| formula | space group | system | method | remark | net magnetic moment of the simulation cell (spin only) [μ_B] | maximum local spin moment [μ_B] |
|---|---|---|---|---|---|---|
| beta-GaSe | - | Be$_{Ga}$, on 1 of 16 sublattice sites | DFT (PBEsol) | doubtful | 0.000 | 0.000 |
| rhombohedral Sr$_2$AsCl | R-3m, #166 | neutral As$_{i}$, supercell of 28 atoms | r2SCAN+rVV10 | - | 1 | 0.193 |
| α-Si$_3$N$_4$ | P31c, #159 | Mg$_{Si}$ (site 1 of 2), on 1 of 12 sublattice sites | r2SCAN+D3(BJ) | - | 2 | 0.415 |
| monoclinic Na$_5$NpO$_6$ | C2/m, #12 | neutral V$_{O}$ (site 2 of 2), supercell of 36 atoms | LDA+U | - | 2 | 0.998 |